Calculated properties

MgHg3Se4 (Amm2) was studied in DFT (LDA) (remark: doubtful: it includes the strain energy of another functional's geometry), where its relative energy E_rel (reference: I4̄2m ordering) equals -1.661 meV/atom.

Within BEEF-vdW, Zn₂CrS₄ (Aem2, orthorhombic) (remark: doubtful: it includes the strain energy of another functional's geometry) is found to have a relative energy E_rel (reference: I4̄2m ordering) of 114.7 meV/atom.

BeAg₂SnTe₄ (C2, monoclinic) was studied in MACE-MPA-0 (machine-learned potential), where its relative energy E_rel (reference: I4̄2m ordering) equals -19.07 meV/atom.

NaMg₂InSe₄ (Ama2, orthorhombic) was studied in DFT-HSE06 (remark: doubtful: it includes the strain energy of another functional's geometry), where its relative energy E_rel (reference: I4̄2m ordering) equals 24.34 meV/atom.

Cu2ZnGeSe4 (Aem2) was studied in DFT-r2SCAN, where its relative energy E_rel (reference: I4̄2m ordering) equals 0.901 meV/atom.

HfTi₂Pt₄Sb₄ (Aem2, orthorhombic) was studied in AM05 (remark: doubtful: it includes the strain energy of another functional's geometry), where its relative energy E_rel (reference: I4̄2m ordering) equals -2.854 meV/atom.

Within DFT-HSE06, Cu₂CdSiS₄ (Aem2, orthorhombic) (remark: doubtful: it includes the strain energy of another functional's geometry) is found to have a relative energy E_rel (reference: I4̄2m ordering) of 156.2 meV/atom.

Cu₂ZnGaTe₄ (C2, monoclinic) was studied in r2SCAN+SOC (remark: doubtful: it includes the strain energy of another functional's geometry), where its relative energy E_rel (reference: I4̄2m ordering) equals -0.446 meV/atom.

BaAg₂SnSe₄ (P4̄2c, tetragonal) was studied in BLYP (remark: doubtful: it includes the strain energy of another functional's geometry), where its relative energy E_rel (reference: I4̄2m ordering) equals 134.0 meV/atom.

Within DFT-HSE06, LiCuAg2Cl4 (Amm2) (remark: doubtful: it includes the strain energy of another functional's geometry) is found to have a relative energy E_rel (reference: I4̄2m ordering) of -0.264 meV/atom.

Mg₂CuGaSe₄ (C2, monoclinic) was studied in DFT-PBEsol, where its relative energy E_rel (reference: I4̄2m ordering) equals -5.395 meV/atom.

Within DFT (LDA), Li₃AgI₄ (Pc, monoclinic) (remark: doubtful: it includes the strain energy of another functional's geometry) is found to have a relative energy E_rel (reference: I4̄2m ordering) of -0.156 meV/atom.

Cu₂CdGeSe₄ (Aem2, orthorhombic) was studied in DFT-HSE06 (remark: doubtful: it includes the strain energy of another functional's geometry), where its relative energy E_rel (reference: I4̄2m ordering) equals 25.00 meV/atom.

Cu2HgGeS4 (C2) was studied in DFT-PBEsol, where its relative energy E_rel (reference: I4̄2m ordering) equals 14.75 meV/atom.

ordered CuIn₀.₅Ga₀.₅Te₂ (Amm2, orthorhombic) was studied in B1WC (remark: doubtful: it includes the strain energy of another functional's geometry), where its relative energy E_rel (reference: I4̄2m ordering) equals 9.069 meV/atom.

ordered InP₀.₂₅As₀.₂₅Sb₀.₅ (Aem2, orthorhombic) was studied in SCAN (remark: doubtful: it includes the strain energy of another functional's geometry), where its relative energy E_rel (reference: I4̄2m ordering) equals -15.17 meV/atom.